DFT results

We ran PBE0-D3(BJ) on gaseous SbH2(NMe2) and found that its shortest Sb-H distance (centre to ligand) is 1.712 Å, its longest Sb-H distance (centre to ligand) is 1.731 Å, its Sb-N distance (centre to ligand) is 2.033 Å, its intrinsic atomic orbital charge on the central Sb is 0.58 e and its Bader charge on the central Sb is 1.20 e.